First-principles data

With DFT (r2SCAN), we obtain for a Va_Ni⁰ center (site 2 of 3) in Y2Ni4Ga3Si (space group P-4m2, #115) (30-site supercell) a DOS within ~0.4 eV of EF of 0.564 states/eV per atom.
With DFT-PBEsol, we obtain for Co4Se3S5 (space group R3) a DOS within ~0.4 eV of EF of 0.727 states/eV per atom and a CoS2–CoSe2 mixing energy (Pa-3 endmembers as reference) of 19.16 meV per atom.
Calculations on a Hf_Y center (site 1 of 2) in YSi3 (space group I4/mmm, #139) (25% Hf-doped) with r²SCAN+SOC yield a DOS within ~0.4 eV of EF of 0.388 states/eV per atom.
With DFT-PBEsol, we obtain for a neutral H interstitial in USiS (space group P4/nmm) (24-atom cell) a DOS within ~0.4 eV of EF of 1.536 states/eV per atom, an electron spin polarization in an energy window around EF of 52.83 %, a total magnetic moment per cell of 14.01 μ_B and a maximum local spin moment of 1.438 μ_B.
Calculations on a Va_C⁰ center in Hf3GaC (space group Cmcm, #63) (30-site supercell) with hybrid DFT (HSE06) yield a DOS within ~0.4 eV of EF of 0.426 states/eV per atom.
Calculations on a La_Sr center (site 1 of 2) in Sr2Cu (space group Pnma, #62) (1/16 substitution) with OFR2 yield a DOS within ~0.4 eV of EF of 0.931 states/eV per atom.
With hybrid DFT (HSE06), we obtain for a Va_Ce⁰ center in CeRu2P2 (space group I4/mmm, #139) (25-site supercell) a DOS within ~0.4 eV of EF of 0.288 states/eV per atom, an electron spin polarization in an energy window around EF of 0.87 %, a total magnetic moment per cell of 3.656 μ_B and a maximum local spin moment of 0.945 μ_B.
Calculations on Ti substituting for Zr in Zr2Ni2Au (space group P4/mbm) (1 in 12) with DFT (r2SCAN) yield a DOS within ~0.4 eV of EF of 0.671 states/eV per atom.
Calculations on NbMoS2Se2 (space group P-6m2, #187) with DFT (LDA) yield a DOS within ~0.4 eV of EF of 0.473 states/eV per atom.
With DFT-PBEsol, we obtain for a Sb_Co center in dicobalt boride (Co2B) (space group I4/mcm, #140) (1/16 substitution) a DOS within ~0.4 eV of EF of 0.957 states/eV per atom, an electron spin polarization in an energy window around EF of -41.79 % and a maximum local spin moment of 1.244 μ_B.
Calculations on Ta2Si (space group I4/mcm) with v2-sregTM yield a DOS within ~0.4 eV of EF of 0.572 states/eV per atom.
With HISS, we obtain for Pt2NiAl3 (space group R3m, #160) a DOS within ~0.4 eV of EF of 0.331 states/eV per atom.
Calculations on Ca2MgCoS4 (space group Pmm2, #25) with GAM yield a DOS within ~0.4 eV of EF of 0.506 states/eV per atom, an electron spin polarization in an energy window around EF of -75.99 % and a maximum local spin moment of 1.912 μ_B.
Calculations on a Va_Mo⁰ center in W3Mo2GeSi9 (space group Fmm2, #42) (45-site supercell) with HSE12s yield a DOS within ~0.4 eV of EF of 0.091 states/eV per atom.
Calculations on an Ir_Ru⁰ center (site 1 of 2) in Ru2IrCuAl4 (space group P4/mmm, #123) (32-site supercell) with DFT-PBEsol yield a DOS within ~0.4 eV of EF of 0.292 states/eV per atom.
Calculations on Mn substituting for Mo in TiTaWMo (space group F-43m) (1 in 8) with DFT-PBEsol yield a DOS within ~0.4 eV of EF of 1.132 states/eV per atom.
With DFT-PBEsol, we obtain for a Pb_Fe center in B2 CoFe (space group Pm-3m, #221) (1/16 substitution) a DOS within ~0.4 eV of EF of 0.876 states/eV per atom, an electron spin polarization in an energy window around EF of -61.75 %, a total magnetic moment per cell of 67.5 μ_B and a maximum local spin moment of 2.737 μ_B.
With DFT (r2SCAN), we obtain for Ca substituting for Pd in TaPd (space group P4/nmm) (1 in 16) a DOS within ~0.4 eV of EF of 0.690 states/eV per atom.
With optB88-vdW, we obtain for Sn substituting for P in MgIn2P2 (space group P63/mmc) (1 in 16) a DOS within ~0.4 eV of EF of 0.153 states/eV per atom.
With TM, we obtain for Hf substituting for Ti in Ti2PS2 (space group R-3m) (1 in 14) a DOS within ~0.4 eV of EF of 0.428 states/eV per atom.
With OFR2, we obtain for WPt3Ag2 (space group P4/mmm, #123) a DOS within ~0.4 eV of EF of 0.612 states/eV per atom.
Calculations on a Va_Ba⁰ center in BaCu2P2 (space group P4/nmm, #129) (30-site supercell) with DFT-PBEsol yield a DOS within ~0.4 eV of EF of 0.404 states/eV per atom.
With MGGAC, we obtain for PtPdGe (space group P4/nmm, #129) a DOS within ~0.4 eV of EF of 0.209 states/eV per atom.
Calculations on Cr12FeRu2 (space group I4/m, #87) with DFT-PBEsol yield a DOS within ~0.4 eV of EF of 1.106 states/eV per atom, an electron spin polarization in an energy window around EF of 3.18 %, a maximum local spin moment of 1.284 μ_B and a Cr4Ru–Cr4Fe mixing energy (I4/m endmembers as reference) of 0.645 meV per atom.